rev-vdW-DF2 predicts that atomic Ni adsorbed on Al/Ni-terminated NiAl(110) precovered with 5.3 Al(CH3) per nm² (surface cell area 0.94 nm²) has a Bader net charge Q_ads of -2.49 e, a work-function difference between the surface with and without the adsorbate of 0.29 eV and a largest harmonic frequency of the adsorbed species of 215 cm-1.

r2SCAN predicts that (Lu, Ta) co-doped monoclinic HfO2 (P21/c) with 3.12% Lu and 3.12% Ta on the cation sites (unstressed, disorder represented by a single Hf30LuTaO64 quasirandom cell) (remark: not checked against measurements) has a shortest edge length of the pseudo-cubic unit cell of 5.116 angstrom, a middle pseudocubic lattice parameter of 5.183 angstrom and a longest pseudocubic lattice parameter of 5.296 angstrom.

r²SCAN+rVV10 predicts that the etch step (*Ge)(*GeH)(*Si)SiF + HF(g) → (*Ge)(*GeH)SiF2 + *SiH (HF breaking the Si-Si back bond) on H/Si0.5Ge0.5(100)-(2×1) at a coverage of one H on each dimer atom (initial coordination shell of Si: F at 1.61 Å, Si at 2.36 Å, two Ge at 2.40 and 2.46 Å, rupture of the 2.36 Å bond, supercell area 1.22 nm²) (remark: not checked against measurements; one random arrangement of the alloy) has an adsorption energy of the pre-reaction complex (negative if exothermic) of -0.39 eV and an E(product) − E(separated reactants) of -0.98 eV.

PBEsol gives a single Cu adatom at a B step (with a triangular microfacet), with Zn in every second site of its edge, of Cu(111) (remark: the same calculation in r2SCAN+rVV10 missed its lab check on metal adatoms; the added element's arrangement is assumed) an adsorption energy of the adatom attached to the step from the lower terrace, free-atom reference (negative = bound) of -3.762 eV.

optB86b-vdW on r²SCAN geometries predicts that tungsten on the zirconium site (W_Zr) in zirconium(III) nitride (ZrN) in Fm-3m, No. 225 (chemical-potential range limited by precipitation of the pure elements or by vacancies forming spontaneously, without other compounds as competing phases) (remark: not checked against measurements) has a W impurity formation energy in the Zr-rich limit, referenced to bulk W of 3.41 eV and a W impurity formation energy in the N-rich limit, referenced to bulk W of 0.59 eV.

r²SCAN+rVV10 gives single Nb atom on S-deficient freestanding monolayer 1T-PtS2, one S atom removed from the top surface (landing site for approach from below) (remark: this method missed its lab check) a height relative to the layer mid-plane (negative below) of -2.47 angstrom.

r²SCAN-D4/SMD//B3LYP-D4 predicts that the aqueous cleavage of the Si-N bond of Si(NH2)2F-NHSiH3 (a cluster model of silicon nitride) by water (helped by acetic acid) (associative pathway, 3 additional explicit waters, etchant concentration 1 mol/L) (remark: this method missed its lab check; the change with temperature is unreliable; probably overstates the barrier, as another protonated group would leave first; ωB97M-V's Si-N barriers are far below those from measured etch rates) has a lg(k/s⁻¹) per bond from Eyring theory at 80 °C and c(etchant) = 1 mol/L of 7.4.

HSE06 predicts that interstitial H in a stack of monoclinic HfO2(010) between Pt(111) electrodes (8.8 Å from the electrode's outer plane at interface 2, in the monoclinic HfO2, 9.4×10¹³ per cm²) (remark: one site in one model; run without spin; only one void was searched; not checked against measurements) has a formation energy at the Fermi energy of the electrode, using the H2 molecule as the chemical potential reference of 0.54 eV.